Simulation summary

a learned potential (on structures that it relaxed and DFT didn't) gives LiBeN [P21/c] (ion: Li, by: vacancy, directions: 1) a diffusion barrier of lithium vacancies along the easiest route, computed with a machine-learning force field (MLFF) of 0.41 eV.
a learned potential (on structures that it relaxed and DFT didn't) predicts that Li6O(AsO4)Br [F-43m] (ion: Li, by: vacancy, directions: 1) has a diffusion barrier of lithium vacancies along the easiest route, computed with a machine-learning force field (MLFF) of 0.33 eV.